Computed values

r²SCAN ΔSCF on r²SCAN+rVV10 geometries gives a C atom (bonded to 3 H and N; one of 4 alike) of intact adsorbed SiMe2(NMe2)2 on amorphous HfO2 surface with OH at an areal density of 6.7 nm⁻² (adsorbate coverage of 0.84 per nm²) (remark: its lab check passed, but had no case like this; one small patch, and a learned potential made the glass) an EB(C 1s) (adsorbate-free surface E_vac = 0, calibrated to one experimental line) of 289.93 eV.